First-principles data

rock-salt AsLa in Fm-3m
functional: DFT (r2SCAN)
E$_f$: -1.9 eV/atom
observed: formation enthalpy = -1.58 eV/atom (NaCl structure)

monoclinic GaInMgN$_4$Sn in Pm
functional: MACE-MPA-0 (machine-learned potential)
E$_f$: -0.3 eV/atom

cubic F$_6$InRb$_2$Sc in Fm-3m
functional: DFT (r2SCAN)
remark: doubtful: it includes the strain energy of another functional's geometry
E$_f$: -3.3 eV/atom

rhombohedral ordered Si$_{0.5}$Ge$_{0.1}$Sn$_{0.4}$ in R3m
functional: DFT (r2SCAN)
remark: doubtful: it includes the strain energy of another functional's geometry
E$_f$: 0.1 eV/atom

Ba3SiO5 in I4/mcm
functional: DFT (r2SCAN)
E$_f$: -3.2 eV/atom

orthorhombic C$_3$NbTa$_2$ in Immm
functional: PET-OMat-S (machine-learned potential)
E$_f$: -0.6 eV/atom

h-PRuZr in P-62m
functional: DFT (PBEsol)
E$_f$: -1.2 eV/atom

cubic CTa
functional: WC
remark: doubtful: it includes the strain energy of another functional's geometry
E$_f$: -0.7 eV/atom
observed: formation enthalpy = -35 kcal/mol, or -0.759 eV/atom (298 K)

CsRbGe2Cl6 in Pm
functional: PET-OMat-S (machine-learned potential)
E$_f$: -1.5 eV/atom

orthorhombic Mg$_3$Sc in Imm2
functional: DFT (PBEsol)
E$_f$: 0.0 eV/atom

rhombohedral AlBiO$_3$
functional: DFT (r2SCAN)
remark: doubtful: it includes the strain energy of another functional's geometry
E$_f$: -2.3 eV/atom

monoclinic O$_4$ScTa in Pc
functional: DFT-LDA
E$_f$: -3.7 eV/atom

CrW3 in Fm-3m
functional: DFT (PBE)
E$_f$: 0.1 eV/atom

monoclinic ordered GaP$_{0.5}$As$_{0.5}$ in Cm
functional: PET-OMAD-S (machine-learned potential)
E$_f$: -0.3 eV/atom

monoclinic ordered BiBr$_{0.5}$I$_{2.5}$ in Cm, 2D form, 1 monolayer
functional: r²SCAN+D4
remark: doubtful: it includes the strain energy of another functional's geometry
E$_f$: -0.8 eV/atom

MoSeTe in P63mc, sheet, 1 layer
functional: DFT (PBE)
remark: doubtful: it includes the strain energy of another functional's geometry
E$_f$: -0.5 eV/atom

orthorhombic C$_3$Li$_2$Na in Imm2
functional: DFT (PBEsol)
E$_f$: 0.2 eV/atom

AlPS$_3$, 2D form
functional: DFT (PBEsol)
E$_f$: -0.5 eV/atom

In$_6$S$_2$SeTe$_3$, 2D form
functional: DFT (PBE)
remark: doubtful: it includes the strain energy of another functional's geometry
E$_f$: -0.4 eV/atom

cubic Cu$_4$N$_4$Sn in P-43m
functional: DFT (PBE)
E$_f$: 0.8 eV/atom

Nb3B2 in P4/mbm
functional: MACE-MPA-0 (machine-learned potential)
E$_f$: -0.7 eV/atom

orthorhombic BiGa$_4$Sb$_3$ in Pmm2
functional: PBE+D3(BJ)
remark: doubtful: it includes the strain energy of another functional's geometry
E$_f$: -0.1 eV/atom

monoclinic Mo$_3$SSe$_3$Te$_2$ in Cm
functional: MACE-MPA-0+D3(BJ) (machine-learned potential)
E$_f$: -0.6 eV/atom

monoclinic ordered SnS$_{1.75}$Se$_{0.25}$ in Pm
functional: PET-MAD-S 1.6+D3(BJ) (machine-learned potential)
E$_f$: -0.6 eV/atom